Sn3C2Ge (No. 36) was studied in PW91, where its near-Fermi-level density of states (DOS, window half-width ≈ 0.4 eV) equals 0.277 states/eV per atom.
Within r²SCAN, W3MoGe2Si6 (No. 12) (biaxially strained by -3% in the (100) plane, cell otherwise fixed) is found to have a near-Fermi-level density of states (DOS, window half-width ≈ 0.4 eV) of 0.112 states/eV per atom, a strain-induced change in total energy of 47.49 meV per atom and a mean in-plane normal stress in the tension-positive convention of -19.62 GPa.
Within LDA, WCrO4 (Immm) (+1.5% shear strain between [001] and [010]) is found to have a near-Fermi-level density of states (DOS, window half-width ≈ 0.4 eV) of 0.216 states/eV per atom and a maximum local spin moment of 2.502 μ_B.
Within LDA, Hf3W3Zr2C4 (No. 156) (+3.6% (0001) biaxial strain) is found to have a near-Fermi-level density of states (DOS, window half-width ≈ 0.4 eV) of 0.709 states/eV per atom.
Within r²SCAN, Sc3Co2Ge3 (No. 63) (-1% (001) biaxial strain) is found to have a near-Fermi-level density of states (DOS, window half-width ≈ 0.4 eV) of 0.584 states/eV per atom, a strain-induced change in total energy of 2.626 meV per atom and a mean in-plane normal stress in the tension-positive convention of -2.326 GPa.
Within GGA-PBEsol, Hf3NbO8 (I-42m) (remark: doubtful) is found to have a near-Fermi-level density of states (DOS, window half-width ≈ 0.4 eV) of 0.336 states/eV per atom.
Zr2Mo5CrN8 (No. 10) (+1.2% (001) biaxial strain) was studied in GGA-PBEsol, where its near-Fermi-level density of states (DOS, window half-width ≈ 0.4 eV) equals 0.467 states/eV per atom, its strain-induced change in total energy equals 5.618 meV per atom and its mean in-plane normal stress in the tension-positive convention equals 7.462 GPa.
Within GGA-PBEsol, Ta2Nb3TiC6 (No. 6) (uniaxial strain ε = -1.2% along [010]) is found to have a near-Fermi-level density of states (DOS, window half-width ≈ 0.4 eV) of 0.333 states/eV per atom, a strain-induced change in total energy of 2.660 meV per atom and a uniaxial stress (tension positive) of -6.436 GPa.
CaMg9Co2 (No. 191) (uniaxial strain ε = +1.6% along [1-100]) was studied in r²SCAN+rVV10, where its near-Fermi-level density of states (DOS, window half-width ≈ 0.4 eV) equals 0.698 states/eV per atom.
Pt10In2CTe (No. 47) was studied in LDA (VWN), where its near-Fermi-level density of states (DOS, window half-width ≈ 0.4 eV) equals 0.365 states/eV per atom.
Within GGA-PBEsol, TaAl5 (No. 167) (uniaxial ε_[0001] = +2.25%, ε⊥ = 0) is found to have a near-Fermi-level density of states (DOS, window half-width ≈ 0.4 eV) of 0.300 states/eV per atom and a uniaxial stress (tension positive) of 5.672 GPa.
Within GGA-PBE, Ta5Nb5Si6 (No. 82) (+0.8% (001) biaxial strain) is found to have a near-Fermi-level density of states (DOS, window half-width ≈ 0.4 eV) of 0.403 states/eV per atom, a strain-induced change in total energy of 2.426 meV per atom and a mean in-plane normal stress in the tension-positive convention of 3.141 GPa.